Computed values

| Crystal | Symmetry | System | experimental value | Theory | Calculated Eg [eV] |
|---|---|---|---|---|---|
| YFePdSi2 | I-4m2 | (100) surface, 9.9 Å film | - | HSE | 0.00 |
| B4PAsSb2 | R3m | - | - | r²SCAN | 0.67 |
| (010)-oriented Sr2SnO2S2 surface | C2/m | 7.6 Å thin film | - | r²SCAN | 2.51 |
| SnPbGe10S2Se10 | Cm | - | - | HSEsol | 0.42 |
| Nb2WCN2 | P-6m2 | - | - | v2-sregTM | 0.00 |
| (10-10)-oriented Ca2Au6Sb surface | P-3m1 | 16.5 Å thin film | - | HSE | 0.00 |
| (101)-oriented Fe2Co4CGe2 surface | I4/mmm | 12.4 Å thin film | - | r²SCAN | 0.00 |
| (001)-oriented Au8In2Ge surface | Immm | 5.9 Å thin film | - | LDA | 0.00 |
| (10-10)-oriented La2PtSe surface | R-3m | 12.0 Å thin film | - | HSE | 0.00 |
| ZrSn2Se6 | R-3 | freestanding sheet, layer count 2 | - | r²SCAN | 0.62 |
| (010)-oriented TiVO4 surface | P21/m | 11.0 Å thin film | - | GGA-PBEsol | 0.00 |
| TiAl2 | Pmmn | - | - | HSE | 0.00 |
| PtIBrCl | C2 | - | - | LDA | 0.44 |
| (110)-oriented W2Pt3Pd surface | Pmm2 | 6.8 Å thin film | - | HSE | 0.00 |
| CaPdZnGa | R3m | - | - | mBEEF | 0.00 |
| Ti6C5 | - | (110) thin film, thickness ~9 Å, Nb replacing the outermost Ti atoms | - | HSE | 0.00 |
| RuAlGa | Fdd2 | - | - | PBEsol+DMFT | 0.00 |
| WN2 | Fm-3m | - | - | WC | 0.00 |
| (101)-oriented La2Pd2O5 surface | P42/m | 8.5 Å thin film | - | LAK | 1.09 |
| W2AlInO8 | C2/c | - | - | AM05 | 0.00 |
| MoPt4 | I4/m | - | - | HSE | 0.00 |
| (0001)-oriented TaIr3 surface | R-3m | 17.8 Å thin film | - | HSE | 0.00 |
| tetragonal bismuth oxybromide | - | freestanding sheet, number of layers: 1 | bulk BiOBr (P4/nmm): band gap = 2.6 eV (approximate value) | rev-vdW-DF2 | 2.43 |
| WReS3Se | - | freestanding sheet | - | HSE | 0.00 |
| HfNbSn2S8 | Pm | freestanding sheet, number of layers: 1 | - | r2SCAN+SOC | 0.00 |
| lithium ozonide | Imm2 | - | - | MS1 | 0.00 |
| BaSr2PbO5 | P-42m | - | - | B3LYP | 1.98 |
| (0001)-oriented tricopper silicide surface | P63/mmc | 6.1 Å thin film | - | PBEsol+D3(BJ)-ATM | 0.00 |
| (110)-oriented HfNbIn surface | I4mm | 7.5 Å thin film | - | r²SCAN | 0.00 |
| magnesium fluoride | - | (110) thin film, thickness ~10 Å, Cl replacing the outermost F atoms | - | HISS | 4.97 |
| HfZrZn4 | Immm | (100) surface, 6.4 Å film | - | HSE | 0.00 |
| Ag2SiTe3 | Cc | (010) surface, 6.6 Å film | - | HSE | 0.96 |